r2SCAN predicts that monoclinic OsBa$_{2}$N$_{4}$ in P2$_{1}$/m, No. 11 has a valence-band separation E$_{v1}$ − E$_{v2}$ of 0.00 eV.
r²SCAN+U gives Sr3Mn2HfO9 in P-3m1 a net magnetization of 0.0 Bohr magnetons per atom.
r2SCAN predicts that Y5Mg in P4/mmm has an unscreened intraband plasma energy of 2.65 eV, a lowest bare plasma energy over all polarisations of 1.10 eV, a lowest plasmon frequency of 12.10 eV, a negative of the ratio of the real to the imaginary part of the permittivity at 633 nm of 0.08, a solar energy absorption of an opaque layer of 45 % and a light transmittance τ$_{v}$ of a 10 nm layer of 30 %.
r2SCAN predicts that Na2LiGaAs2 in Cmce has an occupied As 4p band centre relative to the VBM of -1.97 eV.
r²SCAN+U+rVV10 predicts that trigonal Mn$_{2}$SrCsBr$_{8}$ in P$\bar{3}$, No. 147 has a formation enthalpy of -1.5 eV atom⁻¹.
r2SCAN gives tetragonal CuPdSrSb$_{2}$ in P4/nmm, No. 129 a L* value of 69, an a* value of 17, a b* coordinate in CIELAB colour space of 8 and a C* value in CIELAB color space of 19.
r2SCAN predicts that monoclinic Zn$_{8}$Cu$_{2}$Ru in C2/m, No. 12 has a mean atomic volume of 13 Å3/atom.
r²SCAN+rVV10 gives monoclinic GaBaAs in Cm, No. 8 an average electron effective mass of 0.61 m0.
r2SCAN predicts that monoclinic CrAcO$_{4}$Br in C2/m, No. 12 has a closest Cr–O contact distance of 1.62 Å, a closest Ac–O contact distance of 2.55 Å and a closest Ac–Br contact distance of 3.09 Å.
r2SCAN predicts that trigonal Zr$_{9}$O$_{2}$N$_{4}$ in P$\bar{3}$c1, No. 165 has an average interband ε₂ between 800 and 2500 nm of 27.
r2SCAN predicts that tetragonal Ga$_{6}$HfSc in P4/mmm, No. 123 has a ratio of absorption cross-section to particle volume for a small sphere suspended in water at wavelengths of 400 to 700 nm of 11 μm²/μm³ and a ratio of absorption cross-section to particle volume for a small sphere suspended in water at wavelengths of 700 to 1350 nm of 4.5 μm²/μm³.
r²SCAN+rVV10 predicts that the 119Sn Mössbauer spectrum of MgSnGeBr6 in P42nm has a δ(Sn) relative to CaSnO$_{3}$ or SnO$_{2}$ of 4.24 mm/s, a QS(Sn) of 0.24 mm/s, an electric field gradient (EFG) V$_{zz}$ at tin nuclei of 2.55 ×10²¹ V/m² and an asymmetry parameter η of the Sn EFG tensor of 0.97.
r2SCAN gives VCrB3 in Cmcm a vanadium 3d density of states at the Fermi energy per eV per vanadium atom of 0.74, a chromium 3d density of states at the Fermi energy per eV per chromium atom of 1.02 and a boron 2p density of states at the Fermi energy per eV per boron atom of 0.060.
r2SCAN gives orthorhombic Ga$_{4}$Rh$_{5}$Ba$_{2}$ in Fmmm, No. 69 a barium 5d density of states at the Fermi energy per eV per barium atom of 0.21, a rhodium 4d density of states at the Fermi energy per eV per rhodium atom of 0.46, a gallium 4s density of states at the Fermi energy per eV per gallium atom of 0.039 and a gallium 4p density of states at the Fermi energy per eV per gallium atom of 0.40.
r2SCAN gives Ta2NiRh5 in Pbam a magnitude of the Ni quadrupole coupling constant of 1.89 MHz and a highest ν$_{NQR}$(Ni) of 1.01 MHz.
r2SCAN gives tetragonal Ga$_{4}$Zn$_{3}$PtCa$_{2}$ in P$\bar{4}$m2, No. 115 a ratio of absorption cross-section to particle volume for a small sphere suspended in water at wavelengths of 400 to 700 nm of 21 μm²/μm³ and a ratio of absorption cross-section to particle volume for a small sphere suspended in water at wavelengths of 700 to 1350 nm of 4.6 μm²/μm³.
r2SCAN predicts that cubic Ga$_{12}$Mo in Im$\bar{3}$m, No. 229 has a mean atomic volume of 18 Å3/atom.
r2SCAN predicts that tetragonal PtRh$_{3}$Ca$_{2}$Ge$_{4}$ in P$\bar{4}$m2, No. 115 has an interband ε$_{2}$ at 3 eV of 7.3 and an interband ε$_{2}$ at 5 eV of 6.3.
r2SCAN gives orthorhombic In$_{4}$CuCoSc$_{2}$ in Amm2, No. 38 a closest Co–In contact distance of 2.62 Å, a closest Cu–In contact distance of 2.64 Å, a closest Sc–Co contact distance of 2.79 Å and a closest Sc–Cu contact distance of 2.87 Å.
r²SCAN+U shifted to the HSE06 gap gives monoclinic CoZnAg$_{2}$F$_{6}$ in P2$_{1}$/c, No. 14 a RI (long-wavelength limit) of 1.67, an optical dielectric constant of 2.78, a refractive index at 589 nm of 1.69, a long-wavelength birefringence of 0.003, a Δn at 589 nm of 0.003 and an Abbe number of 42.
r2SCAN predicts that tetragonal SnLiK in I4/mmm, No. 139 has an electric field gradient (EFG) V$_{zz}$ at potassium nuclei of 0.49 ×10²¹ V/m², an asymmetry parameter η of the K EFG tensor of 0.00, a magnitude of the K quadrupole coupling constant of 0.714 MHz, a highest ν$_{NQR}$(K) of 0.357 MHz, an electric field gradient (EFG) V$_{zz}$ at lithium nuclei of 0.22 ×10²¹ V/m² and an asymmetry parameter η of the Li EFG tensor of 0.82.
r2SCAN predicts that hexagonal GaAgMg in P$\bar{6}$2m, No. 189 has a closest Ag–Ga contact distance of 2.71 Å and a closest Mg–Ag contact distance of 2.83 Å.
r²SCAN+U predicts that monoclinic MnCoBi$_{2}$O$_{6}$ in C2/c, No. 15 has a T$_{CW}$ of 192 K.
r2SCAN predicts that Ba5Ga2Bi in I4/mcm has a magnitude of the Bi quadrupole coupling constant of 134 MHz and a highest ν$_{NQR}$(Bi) of 22.3 MHz.